{"formula": "cesium tetraiodomercurate(II)", "sg": "P21, monoclinic", "xc": "DFT-PBEsol", "average electron effective mass [m₀]": 0.42}
{"formula": "InScO3", "sg": "P63/mmc", "case": "at 3 GPa", "xc": "DFT-PBEsol", "lowest optical-branch frequency at the BZ center (negative for an imaginary mode) [cm^-1]": 69.32}
{"formula": "GeHf2N4", "sg": "Pm, monoclinic", "xc": "HSE06@PBE", "calculated minimum vertical band gap [eV]": 2.470}
{"formula": "Sn2Pb3SeTe4", "sg": "Cm, monoclinic", "xc": "DFT-PBEsol", "mean first-shell distance at the Pb site [angstrom]": 3.171}